At the transition-state theory on r2SCAN+rVV10 level, the reaction F* + HfCl4 → Cl* + HfFCl3 at a full inhibitor layer of aniline (bound by aniline → aniline*; 3.3 per nm²) on F-terminated amorphous HfO2 (6.7 F nm⁻²) (surface cell area 1.19 nm², p = 10 Pa) (remark: not checked against measurements; from a constrained structure, not a true saddle; one patch of a glass that a learned potential made; the slab has a lower form; the top may be a constrained point on the way into the layer; with estimated vibrations) shows a log10 of the net rate per site in s⁻¹ at 150 °C, ignoring competing reactions of -0.9, a log10 of the net rate per site in s⁻¹ at 250 °C, ignoring competing reactions of -1.0 and a log10 of the net rate per site in s⁻¹ at 350 °C, ignoring competing reactions of -0.9.